With DFT (r2SCAN), we obtain for the (0001) surface plane of hexagonal Hf (P6_3/mmc, no. 194) (Hf atom 2.38 Å beneath the top atom of a relaxed 1×1 slab, 20.1 Å thick, cleaved across a 2.52 Å interlayer gap) (remark: r2SCAN probably overstates the clean faces' magnetism) a z − z_bulk (z along the outward surface normal) of 0.06 Å, a magnitude of the lateral shift from the unrelaxed bulk position of 0.00 Å, a q_Bader of 0.19 e, a shortest Hf-Hf interatomic distance of 3.009 Å and a magnetic moment on the atom of 0.03 μ_B.